Simulation summary

CH2CHC adsorbed on Mo/N-terminated β-Mo2N(001) by rev-vdW-DF2 (remark: the program warned about an electronic state) → net Bader charge of the adsorbate -1.10 e, work-function difference between the surface with and without the adsorbate, one adsorbate per 1.08 nm² -0.08 eV, highest unscaled harmonic adsorbate frequency ω_max 3107 cm-1
hydroxylated anatase TiO₂(001) surface (4.7 terminal OH/nm²), C atom (in C4H12N2Ti; bonded to 3 H and N; one of 4 alike) of the adsorbed product of the step O-H* + O-Ti(NMe2)3* → (O)2Ti(NMe2)2* + HNMe2 (earlier: Ti(NMe2)4 binds at O-H and loses NMe2 as HNMe2), coverage 0.78 per nm² by HSE06 ΔSCF on r2SCAN+rVV10 geometries (remark: not checked against measurements; the real surface's full reconstruction is left out; the product may have lower forms) → C 1s core-electron binding energy shift ΔCEBE relative to C with 3 H and N as bonded neighbours in Ti(NMe2)4 vapour 0.12 eV
Ruddlesden-Popper Sr2TiO4 with 1 La for Sr and 1 Sc for Ti in 4 formula units, lowest arrangement found, stress-free, space group P1, the ideal Ruddlesden-Popper cell's axes a ≤ b, single domain at 0 K and fixed strain by r2SCAN+rVV10 with PBEsol's Born charges and ε∞ (remark: this method missed its lab check; the cell is polar, so this may be a frozen ferroelectric's response) → average static permittivity ⟨ε_s⟩ 51.5, static dielectric constant along a 65.1, static permittivity ε_b 68.4, c-axis static κ 20.9
silicon (100)-(2×1) with a single hydrogen on each dimer atom, etch step H2O2(g) → H2O (near the surface, with no covalent bond to it) + O (on its neighbour Si and the site's own Si), with the surface's Si-Si (the named bond) parted (the first reaction of H2O2 near the Si-Si back bond of (*Si)SiF3; once the site has reacted with 2 HF), 1.18 nm² cell by transition-state theory on rev-vdW-DF2//r2SCAN+rVV10 (remark: r2SCAN+rVV10 missed its lab check on barriers; another bond may react more easily) → log10 of the reaction rate per free site (s⁻¹) from the gas at 1 Torr and 25 °C -1.0, log10 of the reaction rate per free site (s⁻¹) from the gas at 1 Torr and 250 °C 0.1, log10 of the reaction rate per free site (s⁻¹) from the gas at 1 Torr and 600 °C 0.9, log10 k (k in s⁻¹) at 25 °C, starting from the adsorbed state 5.0, log10 k (k in s⁻¹) at 250 °C, starting from the adsorbed state 7.8, log10 k (k in s⁻¹) at 600 °C, starting from the adsorbed state 9.3
monoclinic gallia, Pb incorporated on the Ga sublattice (Pb_{Ga}), on the 4i site with 6 O neighbours at a mean 2.00 Å by DD-RSH-CAM (remark: spin-orbit coupling matters here, and is left out; the host's gap may be too wide; this method missed its lab check) → (+1/-1) thermodynamic transition level above the valence band edge 4.55 eV, (+1/-1) thermodynamic transition level below the conduction band edge 1.19 eV
gas-phase dissociative electron attachment e⁻ + Mo(OMe) → Mo⁻ + OCH3 by ωB97M-V//ωB97X-D3(BJ) (remark: not checked against measurements) → thermochemical threshold at 0 K 2.39 eV
amorphous SiO₂ surface at a coverage of 4.1 OH per nm², Br atom (in Br2Hf; bonded to Hf; one of 2 alike) of the adsorbed product of the step O-H* + O-HfBr3* → (O)2HfBr2* + HBr (earlier: HfBr4 binds at O-H and loses Br as HBr), coverage 0.69 per nm² by HSE06 ΔSCF on r2SCAN+rVV10 geometries (remark: not checked against measurements; one small patch, and a learned potential made the glass; the surface is metastable, as it has a lower form; the product may have lower forms) → E_B(Br 3d5/2) − E_B(Br 3d5/2, Br bonded to Hf in HfBr₄ gas) -0.61 eV
the gas-phase dissociative ionization e⁻ + InMeI → InI + CH3⁺ + 2 e⁻ by ωB97M-V//ωB97X-D3(BJ) (remark: not checked against measurements) → thermochemical threshold at 0 K 10.43 eV
gaseous ZnCl2 in the saturated vapor over solid ZnCl2, layered structure, space group P42/nmc, 2 formula units per primitive cell by rev-vdW-DF2 (remark: this method missed its lab check on differences between like compounds; melting and decomposition are ignored; this functional's sublimation energies depend on the pseudopotentials) → amount fraction at the temperature at which the equilibrium vapour pressure is 1 Torr 1
gas-phase dissociative electron attachment e⁻ + MoEtCl → MoEt + Cl⁻ by r2SCAN-D4//ωB97X-D3(BJ) (remark: not checked against measurements) → thermochemical threshold at 0 K 0.83 eV
a-InGaZnO₄ (cooling rate 270 K/ps), Ga atom (bonded to 4 O; 2.55 Å from the defect) at interstitial H (charge -1; as H on metal; nearest metals Zn at 1.6 Å, In at 1.8 Å, Ga at 2.5 Å, Zn at 3.0 Å and In at 3.2 Å) by LAK on r2SCAN geometries (remark: such values missed their lab check; a learned potential made the glass; usually not the lowest form at this charge) → ⁷¹Ga quadrupole coupling constant (C_Q) 18.5 MHz
W(110)/m-HfO₂(010)/W(110) (+5.6 O/nm²), added Al atom (bonded to 6 O at 1.89 to 2.00 Å; 3.0 Å into the monoclinic HfO2(010) from the electrode's outer plane) at Al on Hf's site (3.0 Å into the monoclinic HfO2(010) from the electrode's outer plane) in a stack by PBEsol ΔSCF on r2SCAN geometries (remark: atoms' shifts narrowly missed their lab check; one small model of the interface; the oxide's binding energies are probably too high) → E_B(Al 2p) relative to E_F, calibrated to one measured peak 75.14 eV
Si dangling bond back-bonded to three Si atoms near the HfSiO₄/Si(001) interface, 0.6 Å into the Si from interface 1, the upper (001) face of Si against HfSiO4, total charge 0, reaction: Si• + H2 → Si-H + H by hybrid DFT (HSE06) (remark: one path at one site in one model; the released atom ends up bonded, not free; this method missed its lab check) → initial-state energy relative to the isolated neutral dangling bond and gas-phase H₂ 0.14 eV, transition-state energy, E_TS, with the bare neutral dangling bond and H₂ in the gas phase as the energy zero 1.21 eV, reaction energy ΔE_r with non-interacting reactants and non-interacting products 1.11 eV
amorphous Si₂N₂O surface terminated with 1.7 NH₂, 3.4 OH and 3.4 NH groups per nm², (cyclopentadienyl)tris(dimethylamido)hafnium adsorbed, 1.18 nm² cell by ωB97M-V//r2SCAN+rVV10 (remark: not checked against measurements; one patch of a glass that a learned potential made; the slab has a lower form) → adsorption energy of the intact molecule, negative when bound -1.03 eV
hydroxylated (1̄11)-oriented monoclinic ZrO₂ surface with 4.5 × 10¹⁴ bridging OH/cm², band of the antisymmetric Si-C stretch of CH3 bonded to Si (mixed with the rock of CH3 bonded to Si; one mode per cell) at the reacting site after the step O-H* + SiMe3(NMe2) → O-SiMe3* + HNMe2, 1.3 nm² cell by DFT (PBEsol) (remark: such values missed their lab check in r2SCAN+rVV10; the product may have lower forms) → harmonic normal-mode frequency 659 cm-1
nitrogen substituting for oxygen in amorphous indium gallium zinc oxide (In:Ga:Zn = 10:1:1), at an O site originally bonded to Ga at 1.84 Å, Ga at 1.86 Å, Zn at 1.94 Å by hybrid DFT (HSE06) (remark: a learned potential made the glass; not checked against measurements, and a related check on crystals missed; the RPA puts such levels lower in energy; one site in one model; includes a lasting rearrangement of the glass) → (+1/-1) thermodynamic transition level below the conduction band edge -0.01 eV
β-phase ZrF₄(100) with a single added ZrF₄ unit, reaction Zr* + 4 F* + CH4(g) → ZrF3(CH3)(g) + HF(g) at the added Zr atom (originally bonded to 6 F), 1.54 nm² cell by ωB97M-V//r2SCAN+rVV10 (remark: r2SCAN+rVV10 missed its lab check on which materials etch) → overall reaction energy per atom removed 4.37 eV
gadolinium substituted on the zirconium site at the 180° domain wall on (010) in ferroelectric Pca2_1 ZrO₂, with the tetragonal pattern kept and the polar layers in register, charge -1, defect at (0, 0, 0) of the non-polar parent's cell, one defect per 54 Å² of wall, wall moving with oxygen staying in its cation tetrahedron by HSE06 on r2SCAN+rVV10 geometries (remark: not checked against measurements) → ΔE‡ for motion of the undefected domain wall, same area of wall 0.041 eV
α-Al2O3 (R-3c), interstitial Cu, charge 0, spin 1/2, about C1 symmetry, nucleus: O with 4 Al at 1.85 to 2.02 Å, 1.85 Å from the atom with the most spin by hybrid DFT (HSE06) (remark: this charge is never the stable one) → ¹⁷O isotropic hyperfine coupling constant -28.8 MHz, anisotropic ¹⁷O hyperfine coupling constant b (A∥ = a + 2b) -2.08 MHz, ¹⁷O nuclear quadrupole coupling e²Qq/h 2.49 MHz, asymmetry of the EFG tensor 0.47, spin-up minus spin-down electron count in the atom's Voronoi cell 0.015 electrons, s-projected spin magnetization within the atom's PAW sphere 0.003 electrons
perovskite-phase CaTiO₃ with Sn occupying 2 of the Ti sites in 8 formula units, one quasi-random cell, stress-free, space group P21, pseudocubic axes a ≤ b ≤ c by DFT (PBEsol) (remark: the same calculation in r2SCAN+rVV10 missed its lab check) → soft-mode frequency along the a axis 44 cm-1, b-axis soft-mode frequency 29 cm-1, soft-mode frequency (E ∥ c) 95 cm-1, relative contribution of the soft mode to the lattice dielectric constant along a 0.15, soft-mode fraction of the ionic dielectric constant along b 0.98, soft-mode fraction of the ionic dielectric constant along c 0.46
aqueous cleavage of the Si-Si bond of SiH3-SiH3 (a cluster model of silicon) by F⁻, 3 further explicit waters, etchant at 1 mol/L, associative path by LC-ωPBE-D3(BJ)/SMD//B3LYP-D4 (remark: this method missed its lab check) → Gibbs free energy of activation ΔG‡ at 25 °C for the greatest climb from the reactants or any previously reached minimum 111.0 kJ/mol, log10 of the per-bond transition state theory rate in s⁻¹ at 25 °C in 1 M etchant -6.6
(0001)-oriented β-Si₃N₄ with 6.0 NH₂ and 6.0 NH surface species per nm², band of the rock of NH2 bonded to Si (one mode per cell) at the reacting site after the step N-MoCl4* + NH3 → N-MoCl3(NH2)* + HCl (earlier: MoCl5 binds at N-H and loses Cl as HCl; one surface proton had also moved), 1.5 nm² cell by rev-vdW-DF2 (remark: such values missed their lab check in r2SCAN+rVV10; the product may have lower forms; less sure, as it couples to atoms that were held) → harmonic normal-mode frequency 845 cm-1
W(110), with half a layer of O in threefold hollows (2×1) versus amorphous SiO2 with 4.1 OH per nm², initial uptake of (cyclopentadienyl)tris(dimethylamido)hafnium with no inhibitor, precursor at 10 Pa by transition-state theory on r2SCAN+rVV10 (no better than guessing on published processes) (remark: this method missed its lab check on sticking probabilities; first steps on ideal surfaces, not a film's selectivity; one patch of a glass that a learned potential made; the limits are for a further step that takes 1 s or no time; the slab has a lower form; this approach missed its lab check on selectivity; uptake on O-covered W may be too high) → lower limit of log10 of the uptake rate on O-covered W over that on SiO2 (250 °C) -1.4, lower limit of log10 of the uptake rate on O-covered W over that on SiO2 (350 °C) -3.4, upper limit of log10 of the uptake rate on O-covered W over that on SiO2 (250 °C) 0.0, upper limit of log10 of the uptake rate on O-covered W over that on SiO2 (350 °C) 0.0
CRu₃Sc (No. 221), (110) top surface, current in that plane and perpendicular to [001], single crystal with fully diffuse surfaces by r2SCAN + a Boltzmann size-effect model (remark: not checked against measurements; its bulk resistivity comes from a calculation that missed its lab check) → thin-film resistivity at 295 K and 5 nm thickness 20.8 μΩ cm, thin-film resistivity at 295 K and 10 nm thickness 17.2 μΩ cm, thin-film resistivity at 295 K and 20 nm thickness 15.2 μΩ cm
gas-phase reaction [Sn(OH)2]2 → 2 Sn(OH)2 by ωB97M-V//PBE0-D3(BJ) (remark: not checked against measurements) → enthalpy change of dissociation at 298 K 157.1 kJ/mol, reaction Gibbs free energy at 298 K and 1 bar 105 kJ/mol, reaction Gibbs free energy at 500 K and 1 bar 69 kJ/mol, reaction Gibbs free energy at 700 K and 1 bar 33 kJ/mol
reaction NiCp(NO)* → Ni(Cp)* + NO* on Ni(111) by r2SCAN+rVV10//rev-vdW-DF2 (remark: the same calculation in rev-vdW-DF2 missed its lab check) → transition-state energy relative to the adsorbed reactant 0.52 eV, saddle-point energy with respect to the gaseous reactant -2.05 eV
gas-phase dissociative ionization e⁻ + HfEtCl → HfEt + Cl⁺ + 2 e⁻ by PBE0-D3(BJ)//ωB97X-D3(BJ) (remark: not checked against measurements; the spin-orbit correction may lower a closed shell slightly too much) → thermochemical threshold at 0 K 18.17 eV
MoF₂* → MoF* + F* on Mo(110) precovered with 3.6 F/nm², 1.12 nm² cell by rev-vdW-DF2 (remark: this method puts whole depositions too far uphill) → reaction energy for separately adsorbed reactants and products 0.24 eV
MgNi2-type NbZn₂, r2SCAN structure by HSE06 + Boltzmann transport with a constant relaxation time (remark: the same calculation in r2SCAN missed its lab check on Hall coefficients for a constant mean free path; the mean Hall coefficient's sign depends on the scattering that is assumed) → weak-field ordinary Hall coefficient at 295 K with the magnetic field along the a axis -0.656 ×10⁻¹⁰ m³/C, ordinary Hall resistivity per unit field ρ_H/B at 295 K for weak B along c (negative for electron-like conduction) -8.87 ×10⁻¹⁰ m³/C, ordinary R_H at 295 K (low-field limit, directional average, negative if electron-like) -3.39 ×10⁻¹⁰ m³/C
Al(C₂H₅)F* on Al/Ni-terminated NiAl(110) by rev-vdW-DF2 → net Bader charge of the adsorbate 0.26 e, work-function difference between the surface with and without the adsorbate, one adsorbate per 0.94 nm² -0.24 eV, highest unscaled harmonic adsorbate frequency ω_max 2978 cm-1
gaseous Ir(Me-amd)(C2H4)2, name: (N,N'-dimethylacetamidinato)bis(ethylene)iridium by ωB97X-D3(BJ) → zero point energy (ZPE) 6.594 eV
RhZn₁₃ (No. 12), r2SCAN structure, axes c < b < a by PBEsol + Boltzmann transport with a constant relaxation time (remark: the same calculation in r2SCAN missed its lab check on Hall coefficients for a constant mean free path; a component's sign depends on the scattering that is assumed) → ordinary R_H at 295 K (low-field limit, directional average, negative if electron-like) 1.63 ×10⁻¹⁰ m³/C